Simulation summary

harmonic transition-state theory on RPBE//rev-vdW-DF2 predicts that the reaction Rh(C2H4)(Cp)* → Rh(C2H4)* + (Cp)* on Rh(111) (remark: DFT didn't follow the whole path) has a lg(k_fwd/s⁻¹) at 200 °C of 12.4, a lg(k_fwd/s⁻¹) at 300 °C of 12.5, a lg(k_fwd/s⁻¹) at 400 °C of 12.6 and a common logarithm of the rate constant of the back reaction in s⁻¹ per site, at 300 °C and unit coverages of 5.8.
RPBE predicts that an ordered alloy with Sc on 1 of 4 Ga sites in GaN (P63mc) (wurtzite structure, neutral Ga3ScN4 cell of symmetry P3m1, Sc fills whole (0001) planes, in tension along [0001], other stresses relaxed) has a true stress at 13.8% elongation of 23.6 GPa, a true stress at 15% elongation of 23.5 GPa, a true stress at 16.2% elongation of 22.6 GPa and a true stress at 17.5% elongation of 21.3 GPa.
DFT-HSE06 predicts that Au on Al's site in wurtzite AlN (P63mc) (in its lowest form at each charge) (remark: not checked against measurements) has a P_min (q = 0), lowest principal value of the elastic dipole tensor Pij (P > 0 for expansion) of 9.0 eV, a second-largest principal component of the elastic dipole tensor for charge state 0 (positive if the defect expands the lattice) of 10.8 eV and a maximum eigenvalue of the elastic dipole tensor Pij for q = 0 (positive = expansive) of 16.5 eV.
PBE0-D3(BJ)//ωB97X-D3(BJ) gives the gas-phase DI process e⁻ + SnCl₃(NiPr₂) → SnCl₂(NiPr₂)⁺ (weakly associated fragments) + Cl + 2e⁻ (remark: not checked against measurements) a thermodynamic threshold energy at 0 K of 8.93 eV.
rev-vdW-DF2//r²SCAN+rVV10 predicts that the etch step (*O)3SiBr + HF(g) + H2O(g) → (*O)2SiBrF + *OH + H2O(g) (HF breaking the Si-O back bond, with H2O as the proton's relay) on single-silanol-terminated (101) surface of α-cristobalite SiO₂ with a hydroxyl density of 4.9 nm⁻² (simulation box with 1.63 nm² in-plane area) (remark: r2SCAN+rVV10 missed its lab check on barriers) has an activation energy from the adsorbed state of 1.43 eV, an energy of the transition state with respect to the infinitely separated reactants of 0.12 eV and a reverse barrier height (from an intermediate state) of 0.31 eV.
HSE06 on r²SCAN geometries predicts that an O atom (bonded to 1 In, 1 Ga and 1 Zn; 3.24 Å from the defect) at an O vacancy (charge +2; the missing O was bonded to 4 In; nearest metals In at 2.4 Å, In at 2.6 Å, In at 2.6 Å, In at 2.7 Å and Ga at 3.8 Å) in In-Ga-Zn oxide (amorphous, 3:2:1 metal atomic ratio) (remark: such values missed their lab check; a learned potential made the glass) has a ¹⁷O quadrupole coupling constant (C_Q) of 4.39 MHz.
DFT-HSE06 gives Ca₄In₂N (I4₁/amd) (r2SCAN-relaxed structure) a Sharvin conductance per unit area through the (001) plane of 0.0449 ×10¹⁵ S/m², a Sharvin conductance per unit area through the (100) plane of 0.220 ×10¹⁵ S/m², a Sharvin conductance per unit area through the (110) plane of 0.232 ×10¹⁵ S/m², a Sharvin conductance per unit area through the (101) plane of 0.219 ×10¹⁵ S/m² and a Sharvin conductance per unit area through the (111) plane of 0.231 ×10¹⁵ S/m².
r²SCAN+rVV10//rev-vdW-DF2 predicts that the reaction Al(acac)(CH3)* → Al(acac)* + CH3* on Mo(110) (acac: acetylacetonate) (remark: this method puts whole depositions too far uphill) has a reaction energy with each species adsorbed separately of 0.06 eV.
rev-vdW-DF2 on r²SCAN+rVV10 geometries predicts that the reaction Zr-O + H2O → Zr-OH + H-O of one molecule with one Zr-O bond in ZrSiO₄ glass (attack at Zr with 8 O nearest neighbors, breaking a typical 1.99 Å bond to O, which has 1 Si and 1 Zr as neighbors and a bond angle of 160°) (remark: barely checked against measurements; a learned potential made the glass; other bonds change too; probably about 0.2 eV too low, to judge by coupled cluster on molecules; the search is unsure in glasses with a metal; includes the molecule's move from another atom, where it may react more easily; the attacked bond doesn't fully break; a higher saddle may lie on the way) has an activation energy relative to the molecule's lowest-energy state next to the bond of 2.36 eV.
RPBE on r²SCAN+rVV10 geometries predicts that a single Sc atom on free-standing graphene with a three-atom vacancy (remark: not checked against measurements; leaving the opening costs more) has an activation energy for penetration of the sheet from the site where it lands of 0.17 eV.
DFT-PBEsol predicts that Li and V co-doped wurtzite AlN (4.17% and 4.17% of cation sites, respectively) (fully relaxed, single Al₄₄Li₂V₂N₄₈ SQS, single domain) (remark: not checked against measurements) has a piezoelectric coefficient e33 of 1.72 C m⁻², a piezoelectric coefficient e31 of -0.62 C m⁻², a piezoelectric coefficient e15 of -0.29 C m⁻² and an e31,f piezoelectric coefficient of a substrate-clamped film of -1.21 C m⁻².
DFT-r2SCAN gives the intrinsic stacking fault on (111) in Si (Fd-3m) (under 3% tensile strain along the plane's normal, counting the work against that constant stress) (remark: not checked against measurements) a fault energy per unit area of 33.6 mJ/m².
transition-state theory on ωB97M-V//PBE0-D3(BJ) gives the gas-phase reaction TeH(NCO) → Te + HNCO (remark: not checked against measurements; the products need a change of spin) a log10 k∞ (s⁻¹) at 200 °C of -5.9, a log10 k∞ (s⁻¹) at 300 °C of -2.5 and a log10 k∞ (s⁻¹) at 400 °C of -0.1.
ωB97M-V/C-PCM//B3LYP-D4 predicts that the aqueous reaction HF + SiHF2(GeH3) → SiHF3 + GeH4 (undissociated molecules at 1 mol/L in pure water, no explicit solvent) (remark: checked against only a few measurements) has a G(products) − G(reactants) at 25 °C of -141.9 kJ/mol.
scalar-relativistic LDA gives an isolated system of one neutral lithium atom and one neutral osmium atom (head-on approach along the lowest potential curve found, at the stated c.m. energy) (remark: not checked against measurements) a minimum approach distance at an energy of 300 eV of 0.534 Å, a minimum approach distance at an energy of 1000 eV of 0.3512 Å and a minimum approach distance at an energy of 3000 eV of 0.2205 Å.
transition-state theory on r²SCAN+rVV10 predicts that the reaction Mo(PhEt)2 → C16H19Mo* + H* (by C-H scission, on the surface's metal atoms; Mo(PhEt)2 = bis(ethylbenzene)molybdenum) at a full inhibitor layer of ethanol (bound by EtOH → C2H5O* + ½ H2; 6.7 per nm²) on TiN(100) (clean surface) (in-plane cell area 1.78 nm², pressure of the gas 10 Pa) (remark: not checked against measurements; no saddle was found; the products lie above the transition state; with estimated vibrations) has a decadic logarithm of the reaction probability per incident molecule at 250 °C of -21.7.
PBEsol ΔSCF on r²SCAN+rVV10 geometries gives a surface Si atom (bonded to 3 Co and 3 Si, and to F of the adsorbate; 0.1 Å below the adsorbate-free surface's top heavy atom; one of 2 alike) beside reacted SF4 (split into FS (on Co and Si) and 3 × F (on Si)) on clean CoSi₂(111) with the surface stacking sequence Si/Co/Si (coverage 0.91 × 10¹⁴ cm⁻²) (remark: its lab check passed, but had no case like this; other products may be lower) a Si 2p3/2 binding energy (referenced to the Fermi level, calibrated to one measured line) of 100.05 eV and a ΔBE(Si 2p3/2) vs. the substrate peak of 0.47 eV.
r²SCAN-D4//ωB97X-D3(BJ) predicts that the reactant complex of the gas-phase reaction HfCl4 + Si(NH2)(OSiH3)3 → Hf(NHSi(OSiH3)3)Cl3 + HCl (singlet; second reactant: a molecular model of an amino group on oxide; surface modeled: silicon oxynitride) (remark: not checked against measurements) has a H − H(separated reactants) at 298 K of -108.2 kJ/mol.
rev-vdW-DF2 gives N out-diffusion at Si-terminated IrSi(011) (axes b < a < c, 1.3 N atoms/nm², from its most stable site up to 2.15 Å deep to that on the surface) (remark: not checked against measurements; a whole plane shifted sideways, so it may depend on the slab's size) a ZPE-uncorrected overall barrier of 0.68 eV, a shift in activation energy due to zero-point vibrations of -0.05 eV and a prefactor of the rate constant at 300 °C of 1e+13 s⁻¹.
ωB97X-D3(BJ) gives gaseous GeCl(NMe2)2⁺ (singlet, cation of: chlorobis(dimethylamido)germanium) an internuclear separation R(Ge–Cl) of 2.072 Å, a central atom–ligand distance d(Ge–N) of 1.743 Å, a Cl–Ge–N angle of 117 degrees and a nitrogen–germanium–nitrogen angle of 127 degrees.
DFT-r2SCAN gives an interstitial fluorine atom (Fᵢ) in titanium monosilicide (Pnma) (ground-state configuration, F adjacent to 4 Ti and 4 Si) a ħω_min of the three F normal modes (frozen host) of 44 meV, a ħω_2 of F in the frozen host (ω1 ≤ ω2 ≤ ω3) of 45 meV and an energy of the highest of the three local vibrational modes of F in a frozen host lattice of 49 meV.
DFT-r2SCAN gives SrHg₂ (Imma) (r2SCAN-relaxed structure, a < b < c) an a-axis ρ₀λ figure of merit in the constant-mean-free-path approximation of 18.5 ×10⁻¹⁶ Ω m², a product of bulk resistivity and electron mean free path for current along b, with constant mean free path of 17.4 ×10⁻¹⁶ Ω m², a ρ₀λ product along c (constant mean free path approximation) of 19.5 ×10⁻¹⁶ Ω m² and a ρλ product (constant mean free path, from the direction-averaged conductivity) of 18.4 ×10⁻¹⁶ Ω m².
DFT-HSE06 predicts that an interstitial hydrogen atom neighboring a missing silicon atom (Hᵢ–V(Si)) in 4H-silicon carbide (4H polytype, charge -2, spin 1/2, on the quasi-cubic site of Si, about C1 symmetry, nucleus: Si with 4 C at 1.83 to 1.90 Å, 1.83 Å from the atom with the most spin, the lower in isotropic coupling's size of 2 such) has a N↑ − N↓ in the atom's Voronoi cell of 0.008 electrons, a net s-electron spin within the atom's projector augmented-wave sphere of -0.004 electrons, a spin-up minus spin-down p occupation in the atom's PAW sphere of -0.008 electrons and a d-projected spin magnetization within the atom's PAW sphere of 0.011 electrons.
r²SCAN+rVV10 predicts that Hf₀.₅Zr₀.₅O₂ in the polar orthorhombic phase (space group Pca2_1, No. 29) with uncompensated V_O on 1.56% of O sites (fully relaxed (zero stress), one Hf₁₆Zr₁₆O₆₃ SQS realization, single ferroelectric domain, Voigt axes 1 ∥ long lattice vector and 3 ∥ P counted from fluorite) (remark: not checked against measurements) has an elastic constant C44 of 93 GPa, an elastic constant C55 of 95 GPa and an elastic constant C66 of 134 GPa.
ωB97M-V//ωB97X-D3(BJ) gives the gas-phase dissociation SnMe2(iPr)⁻ → SnMe(iPr) + CH3⁻ (remark: not checked against measurements) a dissociation energy (T = 0 K) of 3.33 eV.
r²SCAN+rVV10//rev-vdW-DF2 predicts that Ru(0001) slab with an AlCl adsorbate layer (slab area 1.02 × 10⁻¹⁴ cm² per cell) (remark: not checked against measurements; the surface itself rearranges) has an average binding energy per adsorbate at 12.8 per nm², with negative meaning bound of -3.21 eV.
DFT-r2SCAN gives an In atom (bonded to 6 O; 3.85 Å from the defect) at interstitial H (charge -1; as a hydroxyl; nearest metals Zn at 2.3 Å, In at 2.5 Å, In at 2.6 Å, In at 2.8 Å and In at 2.8 Å) in amorphous oxide of In and Zn in the atomic ratio 1:1 (remark: such values missed their lab check, which had only other elements; a learned potential made the glass; metals trap two of the electrons, and in HSE06 such forms are almost never as stable as charge +1; includes a lasting rearrangement of the glass) a QCC C_Q for In-115 of 101 MHz and a quadrupolar asymmetry parameter ηQ of 0.54.
r²SCAN on HSE06 geometries predicts that O on N's site next to P on Si's site in beta-Si3N4 (P63/m) (charge -1, spin 1/2, on the N site with 3 Si at a mean 1.73 Å, about C1 symmetry, nucleus: N with 2 Si at 1.73 to 1.74 Å and 1 P at 1.76 Å, 1.76 Å from the atom with the most spin) (remark: this charge is never the stable one) has an e²Qq/h (¹⁴N) of -2.82 MHz and a N↑ − N↓ in the atom's Voronoi cell of 0.055 electrons.
B3LYP-D4/C-PCM gives the third intermediate in the aqueous cleavage of the Si-N bond of Si(NH2)3-NHSiH3 (a cluster model of silicon nitride) by H3PO4 with H3O⁺ (3 further explicit waters, etchant at 1 mol/L, its parts already together, associative path; at this point: adduct) a Si–N(leaving group) distance of 1.763 Å.
RPBE on r²SCAN geometries predicts that substitutional S solute on the Re site at the (0001) deformation fault (I2) in rhenium (P6₃/mmc) (remark: not checked against measurements; the reference site may not be converged; a lower structure may be missing) has a ΔE_seg (site adjacent to the fault plane, nearest position, negative = segregation favored) of 0.218 eV and a ΔE_seg (most favorable site near the fault, negative = segregation favored) of -0.097 eV.
DD-PBE0 on HSE06 geometries gives a missing aluminum atom neighboring germanium at the aluminum position (VAl–GeAl) in alpha-aluminium oxide (charge 0, spin 1, about C1 symmetry, nucleus: O with 3 Al at 1.77 to 1.85 Å, 3.11 Å from the atom with the most spin) (remark: the ground state is unsure) a ¹⁷O isotropic hyperfine coupling constant of -4.66 MHz, an anisotropic ¹⁷O hyperfine coupling constant b (A∥ = a + 2b) of -3.00 MHz, an e²qQ/h for ¹⁷O of -2.00 MHz and a N↑ − N↓ in the atom's Voronoi cell of 0.034 electrons.
ωB97M-V//ωB97X-D3(BJ) predicts that gaseous Cu(dmap) (name: (1-dimethylamino-2-propoxo)copper) (remark: not checked against measurements; the double hybrid and the other functionals disagree) has an IP_vert of 7.30 eV.